gaseous cyclohexanone by binary-encounter-Bethe (BEB) theory on G0W0 levels//ωB97X-D3(BJ) (remark: not checked against measurements) => electron-impact total ionization cross section (TICS) at 10 eV 0.0457 Å², electron-impact total ionization cross section (TICS) at 12 eV 0.258 Å², electron-impact total ionization cross section (TICS) at 15 eV 1.64 Å², electron-impact total ionization cross section (TICS) at 20 eV 5.19 Å², electron-impact total ionization cross section (TICS) at 30 eV 10.8 Å², electron-impact total ionization cross section (TICS) at 50 eV 15.6 Å²
gaseous ZrCpMe3, name: (cyclopentadienyl)trimethylzirconium by binary-encounter-Bethe (BEB) theory on Hartree-Fock orbitals with an ωB97M-V threshold (remark: not checked against measurements) => electron-impact total ionization cross section (TICS) at 10 eV 0.505 Å², electron-impact total ionization cross section (TICS) at 12 eV 2.07 Å², electron-impact total ionization cross section (TICS) at 15 eV 4.52 Å²
gaseous GaMe3(NHMe2), name: (dimethylamine)trimethylgallium by binary-encounter-Bethe (BEB) theory on G0W0 levels//ωB97X-D3(BJ) (remark: not checked against measurements) => electron-impact total ionization cross section (TICS) at 10 eV 0.319 Å², electron-impact total ionization cross section (TICS) at 12 eV 1.10 Å², electron-impact total ionization cross section (TICS) at 15 eV 3.32 Å², electron-impact total ionization cross section (TICS) at 20 eV 8.27 Å², electron-impact total ionization cross section (TICS) at 30 eV 15.4 Å², electron-impact total ionization cross section (TICS) at 50 eV 21.0 Å²